PBEsol gives Si: silicon with 2 Cu and 1 H added, and 1 Si removed, in charge state +1, structure 18c901 a total energy change from the initial state of -1.44 eV.